Hf replacing Mg (Hf_Mg) in periclase (MgO) was studied in DD-RSH-CAM, where its zero phonon line (hole capture at charge +1) equals 6.92 eV, its relaxation energy (hole capture at charge +1) equals 1.30 eV, its mean phonon energy (hole capture at charge +1) equals 82 meV, its lower bound on the Huang Rhys factor (hole capture at charge +1) equals 15.8, its classical barrier to nonradiative capture (hole capture at charge +1) equals 6.10 eV and its emission peak if radiative (hole capture at charge +1) equals 5.62 eV. the gas-phase dissociative ionization e⁻ + Si(nPr)F3 → SiF3⁺ + nPr + 2 e⁻ was studied in ωB97M-V//ωB97X-D3(BJ) (remark: not checked against measurements), where its thermochemical threshold energy at 0 K equals 13.27 eV. *Mo(NH2)(HF)F2 → *Mo(NH2)F2 + *HF on β-Mo2N(001) (Mo/N-terminated) was studied in r2SCAN+rVV10//rev-vdW-DF2 (remark: the same calculation in rev-vdW-DF2 missed its lab check), where its activation barrier from the adsorbed reactant equals 0.26 eV. Within ωB97M-V//ωB97X-D3(BJ), cleavage of free AsH2(SH)⁺ into AsH(SH) and H with the charge retained on the H fragment (remark: not checked against measurements) is found to have a dissociation energy at 0 K of 7.18 eV. Within r2SCAN+rVV10, a Si atom (in C3H7Cl2Si; bonded to C and 2 Cl, and to O of the surface) of reacted Si(nPr)Cl3 (split into C3H7Cl2Si (on O) and Cl (on Hf)) on OH-terminated amorphous HfO2 (6.7 OH nm⁻²) (surface coverage 0.84 nm⁻²) (remark: one small patch, and a learned potential made the glass; other products may be lower) is found to have a bond length Si-C of 1.84 Å, a shortest bond length Si-Cl of 2.08 Å, a longest bond length Si-Cl of 2.10 Å, a bond length Si-O (to the surface) of 1.61 Å and a height above the adsorbate-free surface's top heavy atom of 1.6 Å. Within RPBE, Si in hcp Ru at the symmetric tilt grain boundary with boundary plane (11-24) and rotation axis [1-100] (areal solute density 1/0.65 nm⁻²) (remark: only its sign in r2SCAN was checked against measurements) is found to have a Rice-Wang change in the work of separation per solute atom (negative if embrittling) (solute at its most stable site on either fracture surface) of -0.70 eV. Within DFT (PBEsol), the band of the antisymmetric C-H stretch of CH3 bonded to O (6 modes per cell) at the reacting site after the step O-H* + Hf(OMe)4 → O-Hf(OMe)3* + MeOH on hydroxylated (101) face of α-cristobalite SiO2 with 4.9 OH nm⁻² present as single silanols (cell area 1.6 nm²) (remark: the product may have lower forms) is found to have a mean length of the stretching bonds of 1.106 Å. Within ωB97X-D3(BJ), the product complex for the gas-phase ligand-exchange reaction NbF5 + Al(C2H5)3 → Nb(C2H5)F4 + Al(C2H5)2F (spin singlet) is found to have a Al-F distance (bond that the reaction forms) of 1.81 Å and a Al-F Mayer bond order (bond that the reaction forms) of 0.56. Within optB88-vdW//rev-vdW-DF2, SiHF2* dissociation to SiHF* + F* on the CoSi(100) surface exposing both Co and Si (remark: not checked against measurements) is found to have a reaction energy (each species adsorbed separately) of 0.58 eV. the gas-phase silylation Zn(C2H5)2 + SiHCl3 → Zn(SiCl3)(C2H5) + C2H6 was studied in ωB97M-V//ωB97X-D3(BJ) (remark: not checked against measurements), where its reaction enthalpy at 298 K equals -57.2 kJ/mol, its Gibbs energy of reaction at 100 °C and 1 bar equals -52.5 kJ/mol, its Gibbs energy of reaction at 200 °C and 1 bar equals -50.5 kJ/mol, its Gibbs energy of reaction at 300 °C and 1 bar equals -48.4 kJ/mol and its Gibbs energy of reaction at 400 °C and 1 bar equals -46.2 kJ/mol. an isolated system of one neutral tantalum atom and one neutral thallium atom (pair energy minus the sum of the isolated-atom energies, lowest state found) was studied in scalar-relativistic ωB97M-V (remark: not checked against measurements; lacks spin-orbit coupling, which matters here), where its interaction energy (1.2 Å apart) equals 138.3 eV, its interaction energy (1.3 Å apart) equals 91.39 eV, its interaction energy (1.4 Å apart) equals 61.05 eV, its interaction energy (1.5 Å apart) equals 41.03 eV, its interaction energy (1.6 Å apart) equals 27.66 eV and its interaction energy (1.8 Å apart) equals 12.27 eV. A Zn atom (bonded to 4 O; 3.58 Å from the defect) (the lower in coupling of 2 such) at interstitial H (charge -1; as H on metal; nearest metals Ga at 1.7 Å, In at 2.0 Å, In at 2.4 Å, In at 3.2 Å and Ga at 3.4 Å) in amorphous InGaZnO4 of low density (4.75 g/cm³) was studied in HSE06 on r2SCAN geometries (remark: such values missed their lab check; a learned potential made the glass; usually not the lowest form at this charge), where its quadrupole coupling C_Q of ⁶⁷Zn equals 17.7 MHz. Ga-doped tetragonal (P42/nmc) Hf0.5Zr0.5O2 with Ga on 6.25% of cation sites and compensating vacancies on 1.56% of O sites (epitaxial constraint: polar phase (111), biaxial strain -2%, orientation of lowest energy for this phase, 1 SQS, Hf15Zr15Ga2O63) was studied in r2SCAN+rVV10 (remark: the tetragonal cell is distorted, and is tetragonal only on average), where its volume per cation site equals 33.20 Å³ and its mean in-plane stress (positive if tensile) equals -1.0 GPa. Within optB86b-vdW, a bilayer of GaSe-type In2SSe (Se-In-In-S from the bottom) on InSe in AbbA CbbC stacking (sites lettered from the bottom, anions in capitals, strained to a common lattice) (remark: not checked against measurements) is found to have a valence band maximum relative to the vacuum above of -6.078 eV and a conduction band minimum relative to the vacuum above of -5.023 eV. Within transition-state theory on rev-vdW-DF2//r2SCAN+rVV10, the reaction [C4H10N]* + MoCl5 → Cl* + [C4H10N]MoCl4 at a full inhibitor layer of butylamine (bound by BuNH2 → C4H10N* + ½ H2; 5.9 per nm²) on clean Mo(110) (1.54 nm² supercell, gas pressure 10 Pa) (remark: not checked against measurements; each molecule is taken to wait as the bound ion; from a constrained structure, not a true saddle; the top may be a constrained point on the way into the layer; with estimated vibrations) is found to have a log10 of the reverse rate constant in s⁻¹ (400 °C) of -2.8 and a log10 of the reaction probability per collision (400 °C) of -15.4. Within LAK on r2SCAN geometries, an H atom (of a hydroxyl; nearest O at 0.998 and 1.61 Å; its O has Zn at 1.94 Å (which has 4 O), Zn at 1.98 Å (4 O), Zn at 2.16 Å (4 O)) at interstitial H (charge +1; as a hydroxyl; nearest metals Zn at 2.2 Å, Zn at 2.4 Å, Ga at 2.4 Å, Zn at 2.5 Å and Zn at 2.5 Å) in In-Ga-Zn oxide (amorphous, 1:3:2 metal atomic ratio) (remark: such values missed their lab check, which had only other elements; a learned potential made the glass) is found to have a quadrupole coupling C_Q of ²H of 0.191 MHz and a field-gradient asymmetry η of 0.03. the (21-30)-oriented 180° domain wall in AgI with the wurtzite structure (IDB* with kinks 2.5 u.c. apart, migration step = shift of the existing kinks) was studied in HSE06 on r2SCAN+rVV10 geometries (remark: not checked against measurements; small changes of the gap are unreliable), where its calculated band gap (of a single domain, on the supercell's k-mesh) equals 2.5 eV, its calculated band gap (with the walls, on the supercell's k-mesh) equals 2.5 eV, its valence band edge relative to a single domain's equals -0.02 eV and its conduction band edge relative to a single domain's equals -0.09 eV. Within PBE0-D3(BJ)//ωB97X-D3(BJ), the gas-phase dissociative electron attachment e⁻ + MoCp(allyl)(CO) → Mo(allyl)(CO) + Cp⁻ (remark: not checked against measurements; a ground state's spin is unsure) is found to have a thermochemical threshold energy at 0 K of 2.69 eV. Within B3LYP-D4/C-PCM, the aqueous cleavage of the Ti-N bond of Ti(OH)3-NHTi(OH)3 (a cluster model of the oxidised surface of a nitride of Ti) by water (3 further explicit waters, in pure water, hydrolysis) (remark: this method missed its lab check; the metal has fewer neighbors than in many solids, so may react far more easily than its film; the metal may hold too few waters; ωB97M-V's barriers on metals are below measured ones; forms with a further bridge, which can be much lower, were left out) is found to have a Gibbs energy rise at 25 °C (between the two points that set ωB97M-V's barrier) of 24.0 kJ/mol. Within DFT (PBEsol), randomly placed Al atoms on Ni sites in Ni2Al3 [P-3m1] (6.0 per 100 lattice sites, or 15% of the Ni sites) is found to have a typical distance from Ni to the nearest Ni of 2.73 Å, a typical distance from Ni to the nearest Al of 2.38 Å and a typical distance from Al to the nearest Al of 2.65 Å. Within HSE06 on r2SCAN geometries, an H atom (neighbours Zn at 1.61 Å (which has 3 O), Ga at 1.73 Å (4 O); nearest O at 2.61 and 2.68 Å) at an O vacancy holding one H (charge -1; as H on metal; the missing O was bonded to 1 In, 1 Ga and 2 Zn; nearest metals Zn at 2.1 Å, In at 2.3 Å, Zn at 2.3 Å, Ga at 2.5 Å and Ga at 3.4 Å) in In-Ga-Zn oxide (amorphous, 1:1:2 metal atomic ratio) (remark: such values missed their lab check, which had only other elements; a learned potential made the glass; metals trap two of the electrons, and in HSE06 such forms are almost never as stable as charge +1; includes a lasting rearrangement of the glass) is found to have a quadrupole coupling C_Q of ²H of 0.082 MHz and a field-gradient asymmetry η of 0.27. Within CCSD(T)//PBE0-D3(BJ), the gas-phase reaction GaMe2(NHiPr) → GaMe2(NH2) + propene (remark: not checked against measurements) is found to have a reaction enthalpy at 298 K of 65.4 kJ/mol. Within harmonic transition-state theory on rev-vdW-DF2, the reaction Cu(cod)* + O* → Cu(cyclo[CH2CH2CHCHCH2CHCHCH])* + OH* on Cu(111) (cod: 1,5-cyclooctadiene) (remark: this method missed its lab check on barriers; a lower minimum lies just before the saddle) is found to have a log10 of the forward rate constant in s⁻¹ (200 °C, per site at unit coverages) of 7.4, a log10 of the forward rate constant in s⁻¹ (300 °C, per site at unit coverages) of 8.3 and a log10 of the forward rate constant in s⁻¹ (400 °C, per site at unit coverages) of 9.0. Within r2SCAN+rVV10, the polar Pca2₁ phase of Hf0.5Zr0.5O2 with 6.25 cat.% B and compensating vacancies on 1.56% of O sites (no applied stress, one quasirandom Hf15Zr15B2O63 supercell, lowest-energy route found for polarity inversion of 32 f.u., path unconstrained) is found to have a volume per cation site (at the transition state) of 33.71 Å³ and a calculated band gap (at the transition state) of 4.3 eV. Within ωB97X-D3(BJ), gaseous ScH2(NH2)⁺ (doublet, rearranged, cation of: amidodihydridoscandium) is found to have a Hirshfeld charge on the Sc atom of 0.84 e and a Hirshfeld spin population on the Sc atom of 0.99. Within DFT (PBEsol), diffusion of interstitial H in fluorite CaF2 (path: the lowest for long-range travel, charge -1) (remark: a rival form or path lies close; not checked against measurements) is found to have a migration volume (positive if pressure raises the barrier) of 4.4 Å³, a slope of the migration barrier with tensile biaxial strain in the (001) plane (minimum over orientations) of -59 meV/%, a slope of the migration barrier with tensile biaxial strain in the (001) plane (maximum over orientations) of -22 meV/%, a slope of the migration barrier with tensile strain under uniaxial stress along [110] (minimum over orientations) of -22 meV/% and a slope of the migration barrier with tensile strain under uniaxial stress along [110] (maximum over orientations) of -1 meV/%. Ti(CH3)Cl3 adsorbed on Si/Ti-terminated C54-TiSi2(131) (axes a < b < c) was studied in optB88-vdW//rev-vdW-DF2 (remark: the same calculation in rev-vdW-DF2 missed its lab check on binding energies; some starts fell apart, so it may be short-lived), where its harmonic free energy of adsorption at 10 Pa (200 °C) equals -1.66 eV, its harmonic free energy of adsorption at 10 Pa (300 °C) equals -1.37 eV and its harmonic free energy of adsorption at 10 Pa (400 °C) equals -1.08 eV. Within r2SCAN+rVV10//rev-vdW-DF2, the reaction Mo((CH3)3CN)* → Mo(CH3C(CH2)(CH3)N)* + H* on Si-terminated tetragonal MoSi2(112) (remark: the same calculation in rev-vdW-DF2 missed its lab check; the barrier may be too low, as DFT didn't follow the whole path) is found to have an activation barrier from the adsorbed reactant of 1.13 eV. Within optB88-vdW//rev-vdW-DF2, CCHCHCCHC(C)O adsorbed on Rh(211) (remark: the same calculation in rev-vdW-DF2 missed its lab check) is found to have a formation energy (against CH4(g), H2O(g) and H2(g)) of 7.63 eV. The etch step (*Si)GeHCl2 + HCl(g) → *SiH + GeHCl3(g) (HCl breaking the last Ge-Si back bond) on H-terminated Si(111) (one H per surface Si atom) (1.15 nm² surface cell) was studied in HSE06-D3(BJ)//r2SCAN+rVV10 with a CCSD(T) cluster correction (remark: r2SCAN+rVV10 missed its lab check on barriers), where its activation barrier (from the adsorbed state) equals 2.31 eV, its transition-state energy (relative to the separated reactants) equals 2.07 eV and its reverse barrier (from the adsorbed products) equals 2.32 eV. Within DD-RSH-CAM, I replacing S (I_S) in tungstenite (S2W) [P63/mmc] (remark: this method missed its lab check) is found to have a transition level above valence band (+1/0) of 1.17 eV and a transition level below conduction band (+1/0) of 0.45 eV. An O atom (bonded to 3 Ga; 2.56 Å from the defect) at an O vacancy holding two H (charge +2; as one H on metal and a hydroxyl; the missing O was bonded to 3 Ga; nearest metals Ga at 1.8 Å, Ga at 1.9 Å, Ga at 2.4 Å, Ga at 3.1 Å and Ga at 3.5 Å) in amorphous Ga2O3 was studied in DFT (r2SCAN) (remark: not checked against measurements; a learned potential made the glass; without the cell's charged background, about 0.2 eV higher per unit of positive charge; with the core hole its sign may differ), where its initial-state O 1s binding-energy shift (relative to its element's mean in the defect-free film) equals 0.34 eV and its initial-state O 1s binding-energy shift (relative to the same atom without the defect) equals 0.63 eV.